Simulation summary

Q: What does DFT (PBEsol) give for neutral V_{O} (site 1 of 2) in potassium lead chromium oxide K₂PbCr₂O₈ [R-3m, No. 166] (26-atom cell)?
A: The net spin magnetic moment per cell is 2 Bohr magnetons and the largest single-site spin moment (m_max) is 1.370 Bohr magnetons.